Simulation summary

Within DFT (r2SCAN), strontium rhodium palladium phosphide (SrRhPdP$_{2}$) in I$\bar{4}$m2, tetragonal is found to have an a-axis lattice constant of 4.171 angstrom and a c-axis length of 9.799 angstrom. A neutral vacancy on the Ge sublattice (4-fold site) in barium gold indium germanide (Ba$_{2}$AuIn$_{4}$Ge$_{3}$) in P$\bar{4}$m2, tetragonal (30-atom supercell, elemental reference states) was studied in DFT (r2SCAN), where its defect formation energy equals -0.1 eV. A neutral vacancy on the Cu sublattice in Sr$_{2}$Cu$_{3}$Al$_{6}$ intermetallic in P31m, trigonal (supercell of 33 atoms) was studied in BEEF-vdW, where its density of states within about 0.4 eV of the Fermi energy equals 0.449 states/eV per atom. The (001) surface of HfCoAl$_{2}$ intermetallic in Cmcm, orthorhombic (16.5 Å slab) was studied in DFT (r2SCAN), where its average nearest-neighbour interatomic distance equals 2.454 angstrom, its film thickness measured between the outermost atomic centers equals 15.68 angstrom and its minimum nearest-neighbour distance equals 2.376 angstrom. Sc-site Hf in MgSc$_{2}$Al$_{9}$ intermetallic in P4/mmm, tetragonal (1 out of 8) was studied in DFT-PBEsol, where its substitutional energy equals 0.3 eV. Cd-site In (site 1 of 2) in magnesium beryllium cadmium sulfide (Mg$_{2}$BeCdS$_{4}$) in R3m, rhombohedral (1 out of 6) was studied in SOGGA (remark: doubtful: it includes the strain energy of another functional's geometry), where its substitutional energy equals 1.2 eV. Within DFT (r2SCAN), the neutral H interstitial in titanium chromium nitride (Ti$_{3}$CrN$_{4}$) in Pmmm, orthorhombic (supercell of 32 atoms) is found to have a density of states within about 0.4 eV of the Fermi energy of 0.383 states/eV per atom, a spin polarization near E$_{F}$ of 5.37 % and a largest local magnetic moment (spin contribution) of 2.560 μ_B. Within DFT (r2SCAN), the (010) surface of La6C2N in C2/m (3.6 Å film) is found to have a WF of 2.4 eV.